{"compound": "HfO2 (polar orthorhombic, No. 29) doped with Sc on 3.12% of cation sites and F on 1.56% of anion sites", "system": "fully relaxed, single Hf31ScO63F SQS", "method": "r2SCAN+rVV10", "remark": "not checked against measurements", "cell parameter a [angstrom]": 5.230, "lattice constant b [angstrom]": 5.018, "c-axis lattice constant [angstrom]": 5.046}
{"compound": "a (101) superlattice of rutile TiO2 and SiO2", "system": "2 and 2 cation planes in turn, stress-free, space group P21/c, the ideal rutile cell's axes", "method": "r2SCAN+rVV10", "remark": "not checked against measurements", "lattice parameter along the a axis [angstrom]": 4.366, "lattice parameter b [angstrom]": 4.372, "c lattice parameter [angstrom]": 2.835, "cell volume divided by the number of formula units [Å³]": 27.05, "maximum lattice angle deviation from 90° [°]": 0.6}
{"compound": "polar orthorhombic (Pca21) Hf0.5Zr0.5O2 with Be on 3.12% of the cation sites and compensating vacancies on 1.56% of the O sites", "system": "(111) film at 0% biaxial strain, one quasi-random Zr16Hf15BeO63 cell", "method": "r2SCAN+rVV10", "remark": "not checked against measurements", "cell parameter a [angstrom]": 5.246, "lattice constant b [angstrom]": 5.045, "c-axis lattice constant [angstrom]": 5.076}
{"compound": "ScRu3C", "space_group": "Pm-3m", "measured": "a = 4.031 Å (filled Cu3Au type, slightly carbon-deficient ScRu3C1-x, in equilibrium with Ru and C)", "method": "PBEsol", "unit-cell edge length a [angstrom]": 4.0324}